Simulation summary

LDA gives KNa2Au3As2 (space group R-3m) a formation energy from the elements of -0.4 eV per atom.
OFR2 predicts that the (101) surface of La3Ti2N6 (space group I4/mmm) (11.6 Å film) has a work function φ of 4.0 eV.